Compound & System & Theory & Remark & Result \\
\hline
Si(100)-(2×1) with the dangling bond of every dimer atom saturated by one Cl & Al atom (in C4H10AlO; bonded to O and C, and to Cl of the surface) of reacted AlMe2(OiPr) (split into C4H10AlClO (with Cl from the slab, with no bond to the surface) and CH3 (on Si)), areal coverage of 0.85 per square nanometer & r²SCAN ΔSCF on r²SCAN+rVV10 geometries & its lab check passed, but had no case like this; its calibration, in a metal, may not carry over; other products may be lower & Al 2p3/2 core ionization energy (relative to the vacuum level of the surface with no adsorbate, calibrated using one experimental peak) 79.58 eV \\
α-cristobalite SiO₂(101) slab with single (Q3) silanols at a coverage of 4.9 nm⁻² & Al atom (in C3H7AlO; bonded to O, and to 2 O of the surface) of the adsorbed product of the step O-AlMe(OiPr)* + H → O-Al(OiPr)* + CH4 (earlier: AlMe2(OiPr) monomer binds at O-H and loses Me as CH4), areal coverage of 0.61 per square nanometer & PBEsol ΔSCF on r²SCAN+rVV10 geometries & its lab check passed, but had no case like this; its calibration, in a metal, may not carry over; the product may have lower forms & Al 2p3/2 core ionization energy (relative to the vacuum level of the surface with no adsorbate, calibrated using one experimental peak) 79.92 eV \\
bare Al(111) & surface Al atom (bonded to 6 Al, and to N of the adsorbate; 0.4 Å above the adsorbate-free surface's top heavy atom) beside intact adsorbed pyridine, coverage 0.91 per nm² & r²SCAN ΔSCF on r²SCAN+rVV10 geometries & its lab check passed, but had no case like this & EB(Al 2p3/2) (EF = 0, calibrated to one experimental line) 73.09 eV; Al 2p3/2 BE shift from the substrate signal 0.44 eV; initial-state contribution to the Al 2p3/2 core-level shift relative to the substrate peak 0.43 eV; Al 2p3/2 core-level shift from the substrate line (final-state part only) 0.01 eV \\
bare (110) face of RuAl & surface Al atom (bonded to 6 Ru and 3 Al, and to Cl of the adsorbate; level with the adsorbate-free surface's top heavy atom) beside reacted AlCl3 (split into AlCl2 (on Ru) and Cl (on Al and Ru)), areal coverage of 1.00 per square nanometer & r²SCAN ΔSCF on r²SCAN+rVV10 geometries & its lab check passed, but had no case like this; its calibration, in a metal, may not carry over; other products may be lower & EB(Al 2p3/2) (EF = 0, calibrated to one experimental line) 72.47 eV \\
non-crystalline Al₂O₃ carrying 7.2 fluorine atoms per nm² of surface & surface Al atom (bonded to 4 O and 2 F; 2.7 Å below the surface's top heavy atom) & HSE06 ΔSCF on r²SCAN+rVV10 geometries & its lab check passed, but had no case like this; one small patch, and a learned potential made the glass; the surface is metastable, as it has a lower form; its calibration, in a metal, may not carry over & Al 2p3/2 core-electron binding energy (CEBE) relative to vacuum after calibration to a single measured line 81.95 eV \\
bare (110) face of NiAl & surface Al atom (bonded to 6 Ni and 3 Al, and to O of the adsorbate; 0.1 Å above the adsorbate-free surface's top heavy atom; one of 3 alike) beside reacted O3 (split into 3 × O (on Al and Ni)), areal coverage of 1.08 per square nanometer & r²SCAN ΔSCF on r²SCAN+rVV10 geometries & its lab check passed, but had no case like this; its calibration, in a metal, may not carry over; other products may be lower & EB(Al 2p3/2) (EF = 0, calibrated to one experimental line) 72.72 eV \\
amorphous Si₃N₄ surface with 4.3 NH₂ and 4.3 NH groups per nm² & Al atom (bonded to 2 C and Cl, and to N of the surface) of intact adsorbed AlMe2Cl, areal coverage of 0.86 per square nanometer & HSE06 ΔSCF on r²SCAN+rVV10 geometries & its lab check passed, but had no case like this; one small patch, and a learned potential made the glass; the surface is metastable, as it has a lower form; its calibration, in a metal, may not carry over & Al 2p3/2 core ionization energy (relative to the vacuum level of the surface with no adsorbate, calibrated using one experimental peak) 76.95 eV \\
OH-terminated amorphous HfO₂ (6.7 OH nm⁻²) & Al atom (in C4H10Al; bonded to 2 C, and to 2 O of the surface) of the adsorbed product of the step O-H* + AlEt3 → O-AlEt2* + C2H6, areal coverage of 0.84 per square nanometer & PBEsol ΔSCF on r²SCAN+rVV10 geometries & its lab check passed, but had no case like this; one small patch, and a learned potential made the glass; its calibration, in a metal, may not carry over; the product may have lower forms & Al 2p3/2 core ionization energy (relative to the vacuum level of the surface with no adsorbate, calibrated using one experimental peak) 76.91 eV \\
AlN(0001) slab with three F adatoms per four first-layer Al atoms & - & PBEsol ΔSCF on r²SCAN+rVV10 geometries & its lab check passed, but had no case like this; the slab has an unscreened polarization field; its calibration, in a metal, may not carry over & Al 2p3/2 binding energy (interior line, about 5 Å deep, referenced to the vacuum level, calibrated to one measured line) 79.88 eV \\
bare, unpassivated (001) surface of the C54 polymorph of TiSi₂ & Al atom (bonded to O and 2 C, and to Si and 2 Ti of the surface) of intact adsorbed AlMe2(OiPr), areal coverage of 0.64 per square nanometer & RPBE ΔSCF on r²SCAN+rVV10 geometries & its lab check passed, but had no case like this; the thin slab distorts; the surface is metastable, as it has a lower form; its calibration, in a metal, may not carry over; a bond of the surface opens & EB(Al 2p3/2) (EF = 0, calibrated to one experimental line) 73.69 eV \\